Computed values

Crystal & Space group & System & Functional & E_vac − E_CBM [eV] \\
\hline
MgTaN2 & I41/amd & (101) surface, 3.8 Å film & HSE06 & 2.7 \\
Ca3N2 & P-3m1 & (11-20) surface, 7.7 Å film & PBEsol & 2.1 \\